Computed values

## SnGeBi4Te8 (P-1), antimony-for-tellurium substitution (site 2 of 4), substitution level 1/16
SevenNet-0 (machine-learned potential) results
remark: doubtful: it includes the strain energy of another functional's geometry
substitution energy E_sub: 0.7 eV

## lead(II) bromide (PbBr2), sheet
DFT (PBEsol) results
average two-dimensional elastic modulus E2D: 14.06 N/m

## (11-20) Y2ScAlN4 surface (R-3m), t_film = 6.6 Å
DFT (PBE) results
surface formation energy: 1.7 J m⁻²

## (11-20) In2PAs surface (P3m1), t_film = 8.4 Å
DFT (PBEsol) results
mean nearest-neighbor separation: 2.543 Å
slab thickness between the outermost nuclei: 7.010 Å
minimum atomic pair distance r_min: 2.496 Å